{"formula": "a-SiO₂ slab with 4.1 surface OH per nm²", "case": "reaction O-H* + Ru(EtCp)(NC4H4) → O-Ru(NC4H4)* + EtCpH (Ru(EtCp)(NC4H4) = (ethylcyclopentadienyl)(pyrrolyl)ruthenium), 1.45 nm² supercell, gas pressure 10 Pa", "xc": "transition-state theory on rev-vdW-DF2//r²SCAN+rVV10", "remark": "this method missed its lab check on sticking probabilities; a lower path may exist; one patch of a glass that a learned potential made; the adsorbed and transition states count from slightly different forms of the surface; the reference surface relaxed to a lower form; the slab has a lower form; with estimated vibrations", "log10 of the rate constant of the reaction from the adsorbed state in s⁻¹ (250 °C)": -5.0}